With PBEsol, we obtain for Ni3PdFe3Co (No. 44) a density of 9.279 g cm⁻³, a mean nearest-neighbour (NN) spacing of 2.488 Å, a cell parameter a of 3.548 Å, a lattice parameter b of 3.557 Å, a length of lattice vector c of 14.44 Å and a ⟨d⟩ from the Co site to its 12 NNs of 2.521 Å.
With PET-OMAD-S (machine-learned potential), we obtain for orthoenstatite-type MgGeO3 a softest optical mode frequency at q = 0 (negative if unstable) of 55.07 cm⁻¹.
Calculations on InCu2AgAu (No. 160) with MACE-MPA-0 (machine-learned potential) yield an arithmetic mean of the Voigt and Reuss shear moduli of 13.91 GPa, an E_VRH of 39.50 GPa, an elastic modulus C11 of 93.66 GPa, an elastic modulus C12 of 77.61 GPa, an elastic modulus C13 of 68.80 GPa and an elastic modulus C33 of 126.6 GPa.
Calculations on C6H16Al2Cl4N2 (No. 2) (pressure: 1.5 GPa) with PET-OMAD-S+D3(BJ) (machine-learned potential) yield a softest optical mode frequency at q = 0 (negative if unstable) of 59.72 cm⁻¹.